Calculated properties

| compound | symmetry | theory | result | measured |
|---|---|---|---|---|
| CuPdF4 | P21/c | r2SCAN | theoretical density 5.21 g cm⁻³; decomposition energy (negative if stable) 57 meV/atom; E_coh 3.48 eV per atom | - |
| CuNi3O6 | P-1 | r2SCAN | theoretical density 5.46 g cm⁻³; E_coh 4.44 eV per atom; DOS(EF) 0.07 per eV per atom | - |
| Sc5GeSe5 | C2/m | r2SCAN | theoretical density 4.73 g cm⁻³; decomposition energy (negative if stable) -18 meV/atom; E_coh 5.12 eV per atom; DOS(EF) 0.23 per eV per atom | - |
| Sc2PbP | R-3m | r2SCAN | theoretical density 6.12 g cm⁻³; decomposition energy (negative if stable) -7 meV/atom; E_coh 4.69 eV per atom; DOS(EF) 0.36 per eV per atom | - |
| La3NiCl3 | Pm-3m | r²SCAN+rVV10 | theoretical density 4.84 g cm⁻³; E_coh 4.80 eV per atom; DOS(EF) 1.145 per eV per atom | - |
| LuBiO3 | R3c | r2SCAN | theoretical density 9.40 g cm⁻³; decomposition energy (negative if stable) 42 meV/atom; E_coh 5.52 eV per atom | - |
| MgZnS2 | Pna2_1 | r2SCAN | theoretical density 3.03 g cm⁻³; decomposition energy (negative if stable) 21 meV/atom; E_coh 3.57 eV per atom | - |
| LiCd3 | P63/mmc | r2SCAN | theoretical density 7.31 g cm⁻³; decomposition energy (negative if stable) -15 meV/atom; E_coh 1.39 eV per atom; DOS(EF) 0.27 per eV per atom | - |
| CsHg3Bi | Cmcm | r²SCAN+rVV10 | theoretical density 9.52 g cm⁻³; decomposition energy (negative if stable) 10 meV/atom; E_coh 1.34 eV per atom; DOS(EF) 0.34 per eV per atom | - |
| rhombohedral Bi2Se3 | R-3m | r²SCAN+D4 | theoretical density 7.41 g cm⁻³; decomposition energy (negative if stable) -73 meV/atom | density = 7.66 g/cm³ (rhombohedral, 293 K) |
| HfZr2Se6 | P-3m1 | r²SCAN+rVV10 | theoretical density 6.04 g cm⁻³; decomposition energy (negative if stable) 1 meV/atom; E_coh 5.43 eV per atom | - |
| Tb2CTe | P6_3/mmc | r2SCAN | theoretical density 8.37 g cm⁻³; decomposition energy (negative if stable) -26 meV/atom; DOS(EF) 0.11 per eV per atom | - |
| Sr2Al2SiO7 | Cmm2 | r2SCAN | theoretical density 3.78 g cm⁻³; decomposition energy (negative if stable) 22 meV/atom; E_coh 6.25 eV per atom | - |
| Pb3CdSe4 | R-3m | r²SCAN+rVV10 | theoretical density 8.00 g cm⁻³; decomposition energy (negative if stable) 24 meV/atom; E_coh 3.34 eV per atom | - |
| Co2Ni4Cu | I4/mmm | r2SCAN | theoretical density 9.25 g cm⁻³; decomposition energy (negative if stable) 24 meV/atom; E_coh 4.56 eV per atom; DOS(EF) 0.77 per eV per atom | - |
| Mn8Co | I4/mmm | r²SCAN+rVV10 | theoretical density 6.62 g cm⁻³; decomposition energy (negative if stable) 35 meV/atom; E_coh 3.67 eV per atom; DOS(EF) 0.73 per eV per atom | - |
| Sr2Al6O11 | Pnnm | r²SCAN+rVV10 | theoretical density 3.82 g cm⁻³; decomposition energy (negative if stable) -7 meV/atom; E_coh 6.41 eV per atom | - |
| Sr3Al2As4 | C2/c | r²SCAN+rVV10 | theoretical density 4.27 g cm⁻³; decomposition energy (negative if stable) -42 meV/atom; E_coh 4.01 eV per atom | density = 4.259 g/cm³ (monoclinic, 200 K, from X-ray cell) |
| Mo2As3P | Cm | r2SCAN | theoretical density 7.59 g cm⁻³; decomposition energy (negative if stable) 39 meV/atom; E_coh 4.21 eV per atom; DOS(EF) 0.26 per eV per atom | - |
| Y5Ge2Bi2 | Cmce | r²SCAN+rVV10 | theoretical density 6.88 g cm⁻³; decomposition energy (negative if stable) 5 meV/atom; E_coh 4.93 eV per atom; DOS(EF) 0.67 per eV per atom | - |
| Aurivillius-phase BaBi2Nb2O9 | - | r²SCAN+rVV10 | theoretical density 7.77 g cm⁻³; decomposition energy (negative if stable) 13 meV/atom; E_coh 5.84 eV per atom | - |
| K2NiF4-type Ba2RuO4 | I4/mmm | r2SCAN | theoretical density 6.74 g cm⁻³; decomposition energy (negative if stable) -8 meV/atom; DOS(EF) 0.30 per eV per atom | - |
| La3GaO | Pm-3m | r²SCAN+rVV10 | theoretical density 6.73 g cm⁻³; decomposition energy (negative if stable) 1 meV/atom; E_coh 5.27 eV per atom; DOS(EF) 0.54 per eV per atom | - |
| TaSiAs | P4/nmm | r2SCAN | theoretical density 9.76 g cm⁻³; decomposition energy (negative if stable) -49 meV/atom; DOS(EF) 0.24 per eV per atom | - |